According to HSE06 on r²SCAN+rVV10 geometries, an antipolar o-Hf<sub>0.5</sub>Zr<sub>0.5</sub>O<sub>2</sub> (100) film (Pbca, freestanding, 6 cation layers thick) (Miller indices referred to a 10.0 × 5.2 × 5.1 Å cell, alternating Hf and Zr planes, 2 O replaced by NH per 27 Å² cell on each surface) (remark: not checked against measurements; sensitive to the arrangement of H; the k-mesh can miss a band edge) has an ionization energy averaged over both surfaces of 6.23 eV, an electron affinity E<sub>vac</sub> − E<sub>C</sub> (avg. of both sides) of 1.58 eV and a computed electronic band gap (counting any surface states) of 4.7 eV.
According to HSE06 on r²SCAN+rVV10 geometries, an unsupported 5-cation-layer slab model of the brookite TiO<sub>2</sub> (100) surface (9.2 x 5.4 x 5.1 Å reference cell for hkl, uncovered surfaces) (remark: this method missed its lab check; the k-mesh can miss a band edge) has a bulk-referenced IP of the surface with the higher vacuum energy of 8.97 eV and an ionisation potential from the bulk valence band maximum at the lower-vacuum-level face of 8.80 eV.
At the one-shot HSE06 on r²SCAN+rVV10 orbitals and geometries level, an unsupported 6-cation-layer slab model of the rutile (P42/mnm) SnO<sub>2</sub> (101) surface (before adsorption) (remark: not checked against measurements; the k-mesh can miss a band edge) shows an ionization energy averaged over both surfaces of 8.39 eV.
At the HSE06 on r²SCAN+rVV10 geometries level, a vacuum-separated ZrO<sub>2</sub> (110) slab containing 3 cation planes and constructed from the cubic structure (space group Fm-3m) (adsorbate-free, no symmetry breaking allowed) (remark: not checked against measurements; keeps its phase only while its symmetry is held; the k-mesh can miss a band edge) shows an ionization energy averaged over both surfaces of 5.09 eV, an electron affinity E<sub>vac</sub> − E<sub>C</sub> (avg. of both sides) of 1.50 eV and a computed electronic band gap (counting any surface states) of 3.6 eV.
According to r²SCAN+rVV10, a free-standing HfO<sub>2</sub> slab (parent phase: monoclinic P21/c, orientation: (111), cation layers: 5) (ε<sub>xx</sub> = ε<sub>yy</sub> = +3%, clean slab) (remark: the same calculation in HSE06 missed its lab check; the k-mesh can miss a band edge) has an IE from the bulk valence band edge (two-face mean) of 7.15 eV.
At the r²SCAN+rVV10 level, a free-standing (10-11) film of 2 cation layers cut from hexagonal (P-3m1) La2O3 (3.9 x 3.9 x 6.1 Å reference cell for hkl, uncovered surfaces) (remark: not checked against measurements; the film left that phase as it relaxed, and what it became depends on the search; the k-mesh can miss a band edge) shows an ionization energy averaged over both surfaces of 4.99 eV, an electron affinity E<sub>vac</sub> − E<sub>C</sub> (avg. of both sides) of 1.35 eV and a computed electronic band gap (counting any surface states) of 3.6 eV.
At the r²SCAN+rVV10 level, a free-standing (101) film of 6 cation layers cut from tetragonal (P42/nmc) HfO2 (indexed on a 3.6 × 3.6 × 5.2 Å cell, bare, doped with 2 Nd for Hf and 1 O vacancy per 45 Å² cell, dopants in the outermost cation layer) (remark: not checked against measurements; the doped film is only metastable; the k-mesh can miss a band edge; 4f levels left out) shows an ionization energy of the surface near the dopants of 6.85 eV, an ionization energy at the surface far from the dopants of 7.16 eV, an electron affinity of the surface near the dopants of 2.29 eV, an electron affinity (E<sub>vac</sub> − E<sub>C</sub>), far face of 2.60 eV and a computed electronic band gap (counting any surface states) of 4.6 eV.
At the r²SCAN+rVV10 level, the 6-cation-layer free-standing (001) slab of C2/m θ-Al<sub>2</sub>O<sub>3</sub> (indexed with a = 11.8 Å, b = 2.9 Å, c = 5.6 Å, clean slab biaxially strained by +2%) (remark: not checked against measurements; the k-mesh can miss a band edge) shows an ionization energy averaged over both surfaces of 8.32 eV, an electron affinity E<sub>vac</sub> − E<sub>C</sub> (avg. of both sides) of 4.48 eV and a computed electronic band gap (counting any surface states) of 3.8 eV.
According to one-shot HSE06 on r²SCAN+rVV10 orbitals and geometries, a t-ZrO<sub>2</sub> (101) slab in vacuum (P42/nmc, 6 cation layers) (indexed on a 3.6 × 3.6 × 5.2 Å cell, bare, doped with 1 La for Zr and 1 interstitial H per 45 Å² cell, dopants in the outermost cation layer) (remark: not checked against measurements; the k-mesh can miss a band edge) has an ionization energy of the surface near the dopants of 6.72 eV, an ionization energy at the surface far from the dopants of 7.89 eV, an electron affinity of the surface near the dopants of 1.25 eV, an electron affinity (E<sub>vac</sub> − E<sub>C</sub>), far face of 2.42 eV and a computed electronic band gap (counting any surface states) of 5.5 eV.
At the r²SCAN+rVV10 level, a free-standing wurtzite (P6_3mc) AlN(0001) slab with 6 cation layers ((2×2) surface cell, NH<sub>2</sub>⁻ on the positive face and H⁺ on the negative face, 3 of each added per 33 Å²) (remark: not checked against measurements; sensitive to the arrangement of H; the k-mesh can miss a band edge) shows an ionization energy I at the face with positive polarization charge of 4.90 eV, an ionization energy (IE) at the face with negative polarization charge of 3.34 eV, an electron affinity of the positive polar surface of 2.34 eV, an EA (negative polar face) of 0.78 eV and a computed electronic band gap (counting any surface states) of 2.6 eV.
At the one-shot HSE06 on r²SCAN+rVV10 orbitals and geometries level, a free-standing (101) film of 6 cation layers cut from tetragonal (P42/nmc) HfO2 (indexed on a 3.6 × 3.6 × 5.2 Å cell, bare, doped with 1 Be for Hf and 1 O vacancy per 45 Å² cell, dopants in the outermost cation layer) (remark: not checked against measurements; the doped film is only metastable; the k-mesh can miss a band edge) shows an ionization energy of the surface near the dopants of 7.31 eV, an ionization energy at the surface far from the dopants of 7.23 eV, an electron affinity of the surface near the dopants of 2.02 eV, an electron affinity (E<sub>vac</sub> − E<sub>C</sub>), far face of 1.94 eV and a computed electronic band gap (counting any surface states) of 5.3 eV.
At the r²SCAN+rVV10 level, a (100)-oriented freestanding β-Ga<sub>2</sub>O<sub>3</sub> (C2/m) film 6 cation layers thick (indexed on a 12.2 × 3.0 × 5.8 Å cell, 2×1 cell, with 1 × (3 O replaced by 2 N) on each face per 35 Å² cell) (remark: not checked against measurements; the k-mesh can miss a band edge) shows an ionization energy averaged over both surfaces of 6.57 eV, an electron affinity E<sub>vac</sub> − E<sub>C</sub> (avg. of both sides) of 4.92 eV and a computed electronic band gap (counting any surface states) of 1.6 eV.